LAK on r²SCAN geometries predicts that an O atom (bonded to 1 In and 2 Ga; 2.92 Å from the defect) at an O vacancy (charge 0; the missing O was bonded to 1 Ga and 2 Zn; nearest metals Ga at 1.5 Å, Zn at 1.6 Å, Zn at 2.0 Å, Zn at 3.5 Å and Zn at 3.6 Å) in a-InGaZnO (In:Ga:Zn = 1:1:2) (remark: such values missed their lab check; a learned potential made the glass) has a quadrupole coupling C_Q of ¹⁷O of 5.70 MHz.